DFT results

zircon-type yttrium phosphate (applied [100]–[001] shear of +6.75%) was studied in PET-MAD-S 1.6 (machine-learned potential), where its energy relative to the unstrained structure equals 12.98 meV atom⁻¹ and its tangential stress equals 5.125 GPa.